Computed values

crystal & symmetry & system & method & result \\
\hline
hexagonal In2NiIrMg4 & P-6m2 & - & r2SCAN+SOC & density of states within about 0.4 eV of the Fermi level 0.464 states/eV per atom \\
triclinic TiNb2Ta3C6 & P1 & neutral Ta monovacancy (V_{Ta}) (site 3 of 3), supercell size: 24 atoms & HISS & density of states within about 0.4 eV of the Fermi level 0.202 states/eV per atom \\
orthorhombic SnZnCu2O4 & Pmm2 & - & HSE06+D3(BJ) & density of states within about 0.4 eV of the Fermi level 0.002 states/eV per atom; largest spin moment on one atom 0.730 μB \\
monoclinic CuPdTe4 & P2/m & - & HSE06 hybrid DFT & density of states within about 0.4 eV of the Fermi level 0.418 states/eV per atom \\
Ti2Cu3Al & P63/mmc & neutral Ti vacancy, 36-atom cell & r2SCAN meta-GGA & density of states within about 0.4 eV of the Fermi level 0.642 states/eV per atom; spin polarisation near the Fermi level 10.86 %; net spin moment of the cell 14.94 μB; largest spin moment on one atom 1.169 μB \\
tetragonal Ta2Ba3O7 & I4/mmm & - & HISS & density of states within about 0.4 eV of the Fermi level 0.219 states/eV per atom \\
trigonal Pt3TiTe8 & P-3m1 & - & optPBE-vdW & density of states within about 0.4 eV of the Fermi level 0.512 states/eV per atom \\
monoclinic TiW2HfSi4 & Pm & Sc atom occupying a Ti lattice site (Sc_{Ti}), substituted fraction x = 1/4 & HSE06 hybrid DFT & density of states within about 0.4 eV of the Fermi level 0.291 states/eV per atom \\
tetragonal Sr4SbAs & P4/mmm & - & r2SCAN meta-GGA & density of states within about 0.4 eV of the Fermi level 0.460 states/eV per atom \\
α-Pa & - & - & DFT (PBEsol) & density of states within about 0.4 eV of the Fermi level 2.312 states/eV per atom \\
Cu9Sn2Sb & C2/m & - & HSE12s & density of states within about 0.4 eV of the Fermi level 0.194 states/eV per atom \\
L12 PtNi3 & Pm-3m & Ge substituting for Ni, 1 in 24 & r2SCAN meta-GGA & density of states within about 0.4 eV of the Fermi level 1.097 states/eV per atom; spin polarisation near the Fermi level -70.90 %; net spin moment of the cell 21.33 μB; largest spin moment on one atom 0.933 μB \\